[Ru(C$_3$H$_2$O$_4$)(H$_2$O)$_4$]⁺(aq) = [Ru(C$_3$H$_2$O$_4$)(OH)(H$_2$O)$_3$](aq) + H⁺(aq) (ligand, in any protonation state: malonate) was studied in LC-ωPBE-D3(BJ)/SMD//B3LYP-D4 with no outer waters and a literature proton hydration energy (remark: the same calculation in ωB97M-V/SMD missed its lab check; the method's mean absolute error on like measurements is 4.1 log units), where its pKa at 25 °C equals 1.3.

the dissociation H$_3$NSO$_3$ ⇌ H$_2$NSO$_3$⁻ + H⁺ in water (ligand, in any protonation state: sulfamate) was studied in ωB97M-V/SMD//B3LYP-D4 with 12 explicit outer waters plus a DLPNO-CCSD(T) correction found without them (remark: the method's mean absolute error on like measurements is 1.0 log units), where its pKa at 25 °C equals 1.5.

the aqueous equilibrium [Sb(C2O4)(OH)(H2O)] ⇌ [Sb(C2O4)(OH)2]⁻ + H⁺ (ligand, in any protonation state: oxalate) was studied in ωB97M-V/C-PCM//B3LYP-D4 with no outer waters and a literature proton hydration energy (remark: the same calculation in ωB97M-V/SMD missed its lab check), where its pKa at 25 °C equals -1.3.

Within PBE0-D3(BJ)/SMD//B3LYP-D4 with 12 explicit outer waters, the ionization of [MoO$_2$(H$_2$PO$_4$)$_2$(H$_2$O)$_2$] in water to its conjugate base [MoO$_2$(H$_2$PO$_4$)$_2$(OH)(H$_2$O)]⁻ and H⁺ (ligand, in any protonation state: phosphate) (remark: the same calculation in ωB97M-V/SMD missed its lab check; the method's mean absolute error on like measurements is 2.2 log units) is found to have a pKa at 25 °C of -0.4.

Within ωB97M-V/C-PCM//B3LYP-D4 with no outer waters and a literature proton hydration energy, the proton dissociation step [In(C$_2$H$_3$O$_2$)(H$_2$O)$_5$]^2+ <=> [In(C$_2$H$_3$O$_2$)(OH)(H$_2$O)$_4$]^+ + H^+ in water (ligand, in any protonation state: acetate) (remark: the same calculation in ωB97M-V/SMD missed its lab check) is found to have a pKa at 25 °C of -4.9.

the ionization of [ZrCl$_3$(OH)(H$_2$O)$_2$] in water to its conjugate base [ZrCl$_3$(OH)$_2$(H$_2$O)]⁻ and H⁺ was studied in r²SCAN-D4/SMD//B3LYP-D4 with 12 explicit outer waters (remark: the same calculation in ωB97M-V/SMD missed its lab check; the method's mean absolute error on like measurements is 2.6 log units), where its pKa at 25 °C equals 2.7.

Within ωB97M-V/SMD//B3LYP-D4 with no outer waters and a literature proton hydration energy, the protolytic equilibrium [Si(C$_6$H$_5$O$_2$)$_2$(OH)$_2$] ⇌ H⁺ + [Si(C$_6$H$_4$O$_2$)$_2$(OH)]⁻ + H$_2$O in aqueous medium (ligand, in any protonation state: catecholate) (remark: this method missed its lab check; the method's mean absolute error on like measurements is 4.1 log units) is found to have a pKa at 25 °C of -3.6 and a standard Gibbs energy of reaction at 25 °C of -20.4 kJ/mol.

[V(OH)$_2$(H$_2$O)$_4$]⁺(aq) = [V(OH)$_3$(H$_2$O)$_3$](aq) + H⁺(aq) was studied in PBE0-D3(BJ)/SMD//B3LYP-D4 with 12 explicit outer waters (remark: the same calculation in ωB97M-V/SMD missed its lab check; the method's mean absolute error on like measurements is 2.2 log units), where its pKa at 25 °C equals 5.1.

Within ωB97M-V/SMD//B3LYP-D4 with 12 explicit outer waters, H⁺ release from [La(H$_2$PO$_4$)(H$_2$O)$_8$]²⁺ yielding [La(HPO$_4$)(H$_2$O)$_7$]⁺ + H$_2$O in water (ligand, in any protonation state: phosphate) (remark: this method missed its lab check; the method's mean absolute error on like measurements is 1.6 log units) is found to have a pKa at 25 °C of 2.9 and a standard Gibbs energy of reaction at 25 °C of 16.6 kJ/mol.

Within ωB97M-V/SMD//B3LYP-D4 with no outer waters and a literature proton hydration energy, the reaction [SbF$_3$(OH)]⁻ + H$_2$O ⇌ [SbF$_3$(OH)$_2$]²⁻ + H⁺ in aqueous solution (remark: this method missed its lab check; the method's mean absolute error on like measurements is 4.1 log units) is found to have a pKa at 25 °C of 18.5 and a standard Gibbs energy of reaction at 25 °C of 105.7 kJ/mol.

Within ωB97M-V/SMD//B3LYP-D4 with no outer waters and a literature proton hydration energy, the aqueous equilibrium C4H6O6 ⇌ C4H5O6⁻ + H⁺ (ligand, in any protonation state: L-tartrate) (remark: this method missed its lab check; the method's mean absolute error on like measurements is 3.0 log units) is found to have a pKa at 25 °C of 1.7 and a standard Gibbs energy of reaction at 25 °C of 9.8 kJ/mol.

H⁺ release by C$_3$H$_8$NO$_2$⁺ in water to form its conjugate base C$_3$H$_7$NO$_2$ (ligand, in any protonation state: β-alaninate) was studied in LC-ωPBE-D3(BJ)/SMD//B3LYP-D4 with no outer waters and a literature proton hydration energy (remark: the same calculation in ωB97M-V/SMD missed its lab check; the method's mean absolute error on like measurements is 3.8 log units), where its pKa at 25 °C equals 5.9.